Compound, Symmetry, Theory, Result
FeRh4CuGa2, #123, r²SCAN, site-resolved magnetic moment (Fe) 3.42 Bohr magnetons; site-resolved magnetic moment (Rh) 0.40 Bohr magnetons
Mn5Co4Ru, #123, r²SCAN, site-resolved magnetic moment (Ru) -0.55 Bohr magnetons